crystal & space group & system & method & calculated min. direct gap [eV] \\
\hline
La4N2S3(100) & Pnnm & 6.8 Å slab & r²SCAN+D3(BJ) & 2.268 \\
NaInS2 & R-3m & (11-20) surface, 7.6 Å film & HSE06@PBE & 3.282 \\